Calculated properties

With r²SCAN, we obtain for orthorhombic MnS4SnZn (Imma, no. 74) an atomic volume of 20.5 Å3/atom. Calculations on monoclinic Cl6InPuTl (Pc, no. 7) with r2SCAN+U yield an atomic volume of 29.8 Å3/atom. With r²SCAN, we obtain for monoclinic AgAuS3 (P2_1/c, no. 14) an atomic volume of 22.6 Å3/atom. With r²SCAN, we obtain for monoclinic Li3S6Sr2U (C2/m, no. 12) an atomic volume of 22.9 Å3/atom.